DFT results

Within PBEsol, Cd$_3$SnS$_2$Se$_2$ (Cmmm) is found to have a bulk modulus B of 71 GPa.
Within r2SCAN, Au$_4$GeBi$_2$S (I$\bar{4}$2m) (on the lattice of In4GeBi2S) is found to have a mean density of states in a window of roughly ±0.2 eV centred on E$_F$ of 0.683 states/eV per atom.
Within PBEsol, CaNiZnSi$_2$ (I$\bar{4}$m2) is found to have a softest optical mode frequency at q = 0 (negative if unstable) of 110.8 cm^-1.
ScZrGa (P4/nmm) was studied in optB86b-vdW, where its formation enthalpy equals -0.40 eV atom⁻¹.
ScInZnSe$_3$ (Cmcm) (-1% biaxial strain in the (010) plane) was studied in PET-OMAD-S (machine-learned potential), where its average volume per atom equals 23.2 Å3/atom.
Within TPSS, Y3Sc2InN6 (Cmmm) (remark: doubtful: it includes the strain energy of another functional's geometry) is found to have a formation enthalpy of -1.48 eV atom⁻¹.
Within LDA, CdPb$_3$Se$_3$Te (R3m) is found to have a formation enthalpy of -0.36 eV atom⁻¹.
AlGaSb$_2$O$_8$ (P2) (+1% biaxial strain in the (001) plane) was studied in r2SCAN (remark: without LO-TO splitting), where its ω$_{max}$(Γ) equals 780 cm^-1.
In the lab, unstrained SnS (Pnma) shows a band gap of 1.1 eV. Within PBEsol, alpha-tin monosulfide (Pnma) (+1.2% biaxial strain in the (010) plane) (remark: doubtful: it relaxed to a cell whose proportions differ from the given one's by over 8%) is found to have a calculated band gap of 0.52 eV.
NbW$_3$Ti$_2$C$_3$ (P3m1) was studied in PET-MAD-S 1.6 (machine-learned potential), where its softest optical mode frequency at q = 0 (negative if unstable) equals 41.90 cm^-1.
Within r2SCAN, MgZnC2N4 (R-3m) (2 + 2 superlattice) is found to have a mass density of 3.289 g/cm³, an average nearest-neighbor distance ⟨d$_{NN}$⟩ of 1.466 Å, an a-axis lattice constant of 3.248 Å, a lattice constant c of 56.30 Å, a Mg–neighbour distance averaged over the 6 closest atoms of 2.189 Å and a Zn–neighbour distance averaged over the 6 closest atoms of 2.178 Å.
Within PET-OMat-S (machine-learned potential), Ga2Hf2MoV (P-4m2) is found to have a formation enthalpy of -0.36 eV atom⁻¹.